DFT results

## gadolinium nickelate (GdNiO3) in No. 62, (100) slab, 10.9 Å film
PBEsol+DMFT results
remark: 4f levels left out
calculated band gap E_g: 0.00 eV

## AlGeTe3, neutral Te vacancy in a sheet, 40-atom cell
PBEsol results
electron affinity χ: 4.15 eV